1. Cl₃RbV [P6₃/mmc]: r2SCAN+U+rVV10 shifted to the HSE06 gap refractive index at long wavelengths 1.75, electronic permittivity 3.06, refractive index at 589 nm 1.78, birefringence at long wavelengths 0.060, birefringence at 589 nm 0.069, Abbe number 41
2. BiCl₂KO₄S [P2₁2₁2₁]: r2SCAN shifted to the HSE06 gap + SOC refractive index at long wavelengths 1.81, electronic permittivity 3.27, refractive index at 589 nm 1.86, birefringence at long wavelengths 0.065, birefringence at 589 nm 0.082, Abbe number 24
3. Bi₂O₉Se₂ [P-1]: r2SCAN shifted to the HSE06 gap refractive index at long wavelengths 1.98, electronic permittivity 3.91, refractive index at 589 nm 2.02, birefringence at long wavelengths 0.024, birefringence at 589 nm 0.029, Abbe number 29
4. BaNb10SiO19 [P63]: r2SCAN shifted to the HSE06 gap refractive index at long wavelengths 3.10, electronic permittivity 9.63, refractive index at 589 nm 3.31, birefringence at long wavelengths 0.323, birefringence at 589 nm 0.475, onset of direct absorption at 1 per μm 1.21 eV
5. Br₆LiPaRb [P-31c]: r2SCAN+rVV10 shifted to the HSE06 gap refractive index at long wavelengths 1.69, electronic permittivity 2.86, refractive index at 589 nm 1.72, birefringence at long wavelengths 0.013, birefringence at 589 nm 0.014, Abbe number 39
6. Ta2Pd3S8 [Pbam]: r2SCAN shifted to the HSE06 gap refractive index at long wavelengths 3.26, electronic permittivity 10.6, refractive index at 589 nm 3.95, birefringence at long wavelengths 0.201, birefringence at 589 nm 0.220, onset of direct absorption at 1 per μm 1.64 eV
7. AuPuI6 [P-1]: r2SCAN+rVV10 shifted to the HSE06 gap refractive index at long wavelengths 2.73, electronic permittivity 7.47, refractive index at 589 nm 3.20, birefringence at long wavelengths 0.989, birefringence at 589 nm 1.737, onset of direct absorption at 1 per μm 1.28 eV
8. C₁₀H₆F₃LiN₆ [P-1]: r2SCAN+rVV10 shifted to the HSE06 gap refractive index at long wavelengths 1.64, electronic permittivity 2.68, refractive index at 589 nm 1.67, birefringence at long wavelengths 0.233, birefringence at 589 nm 0.259, Abbe number 26
9. CaO₄Y [Cm]: r2SCAN shifted to the HSE06 gap refractive index at long wavelengths 1.84, electronic permittivity 3.40, refractive index at 589 nm 1.96, birefringence at long wavelengths 0.197, birefringence at 589 nm 0.256, onset of direct absorption at 1 per μm 2.43 eV
10. U(C₂O₄)₂·2H₂O [C2/c]: r2SCAN+rVV10 shifted to the HSE06 gap refractive index at long wavelengths 1.68, electronic permittivity 2.83, refractive index at 589 nm 1.71, birefringence at long wavelengths 0.174, birefringence at 589 nm 0.191, Abbe number 33
11. CClN₃Sm₂ [Cmmm]: r2SCAN shifted to the HSE06 gap refractive index at long wavelengths 2.17, electronic permittivity 4.72, refractive index at 589 nm 2.25, birefringence at long wavelengths 0.114, birefringence at 589 nm 0.125, Abbe number 20
12. C10H9NO4 [P-1]: r2SCAN+rVV10 shifted to the HSE06 gap refractive index at long wavelengths 1.88, electronic permittivity 3.52, refractive index at 589 nm 2.00, birefringence at long wavelengths 0.625, birefringence at 589 nm 0.842, onset of direct absorption at 1 per μm 3.23 eV
13. CaF₆Te [Fm-3m]: r2SCAN shifted to the HSE06 gap + SOC refractive index at long wavelengths 1.51, electronic permittivity 2.28, refractive index at 589 nm 1.53, Abbe number 29, onset of direct absorption at 1 per μm 5.40 eV, calculated onset above band gap 0.00 eV
14. BeCu₂GeS₄ [I-42m]: r2SCAN shifted to the HSE06 gap refractive index at long wavelengths 2.65, electronic permittivity 7.03, refractive index at 589 nm 2.95, birefringence at long wavelengths 0.127, birefringence at 589 nm 0.241, onset of direct absorption at 1 per μm 1.66 eV
15. Li4MnF7 [P-1]: r2SCAN+U shifted to the HSE06 gap refractive index at long wavelengths 1.47, electronic permittivity 2.15, refractive index at 589 nm 1.48, birefringence at long wavelengths 0.072, birefringence at 589 nm 0.076, Abbe number 58
16. Br₂ClCu₂Rb [Cmcm]: r2SCAN+rVV10 shifted to the HSE06 gap refractive index at long wavelengths 1.84, electronic permittivity 3.39, refractive index at 589 nm 1.88, birefringence at long wavelengths 0.023, birefringence at 589 nm 0.025, Abbe number 29
17. F₇SnY [P2₁/c]: r2SCAN shifted to the HSE06 gap refractive index at long wavelengths 1.46, electronic permittivity 2.12, refractive index at 589 nm 1.46, birefringence at long wavelengths 0.010, birefringence at 589 nm 0.010, Abbe number 90
18. CaIn₂P₂ [P6₃/mmc]: r2SCAN shifted to the HSE06 gap refractive index at long wavelengths 3.17, electronic permittivity 10.0, refractive index at 589 nm 3.70, birefringence at long wavelengths 0.184, birefringence at 589 nm 0.318, onset of direct absorption at 1 per μm 1.50 eV
19. NaO₆Rb₃Se₂ [P-3m1]: r2SCAN shifted to the HSE06 gap refractive index at long wavelengths 1.66, electronic permittivity 2.74, refractive index at 589 nm 1.68, birefringence at long wavelengths 0.097, birefringence at 589 nm 0.104, Abbe number 41
20. Cl₆NiRbRh [P312]: r2SCAN+U+rVV10 shifted to the HSE06 gap refractive index at long wavelengths 1.85, electronic permittivity 3.43, refractive index at 589 nm 1.91, birefringence at long wavelengths 0.059, birefringence at 589 nm 0.075, Abbe number 20
21. La2CoInO6 [P21/c]: r2SCAN+U shifted to the HSE06 gap refractive index at long wavelengths 2.18, electronic permittivity 4.75, refractive index at 589 nm 2.24, birefringence at long wavelengths 0.025, birefringence at 589 nm 0.027, Abbe number 25
22. Be₂BiCl₈Cs [R-3]: r2SCAN+rVV10 shifted to the HSE06 gap refractive index at long wavelengths 1.87, electronic permittivity 3.50, refractive index at 589 nm 1.92, birefringence at long wavelengths 0.013, birefringence at 589 nm 0.017, Abbe number 25
23. Cl₇K₃Ti [Cm]: r2SCAN+rVV10 shifted to the HSE06 gap refractive index at long wavelengths 1.79, electronic permittivity 3.21, refractive index at 589 nm 1.87, birefringence at long wavelengths 0.037, birefringence at 589 nm 0.061, Abbe number 11
24. FO₃Ra₂Sc [I4mm]: r2SCAN shifted to the HSE06 gap refractive index at long wavelengths 1.91, electronic permittivity 3.65, refractive index at 589 nm 1.94, birefringence at long wavelengths 0.007, birefringence at 589 nm 0.007, Abbe number 39